Computed values

Crystal; Space group; Functional; Compression modulus [GPa]
AuCoS2; R-3m, #166; SevenNet-l3i5 (machine-learned potential); 91
NbCo5; P-62m, #189; PBEsol; 243
TaZr2S5Se; P3m1, #156; rVV10; 45
K2AcLaSe4; P2/m, #10; PBEsol; 33
TaTi3C2N2; P3m1, #156; PET-OMAD-S (machine-learned potential); 260
Zn5S3Te2; C2; Stillinger-Weber (force field); 88
niobium(II) sulfide; P-6m2, #187; PBEsol; 199
Y2WMo; P4mm; PET-OMat-S (machine-learned potential); 74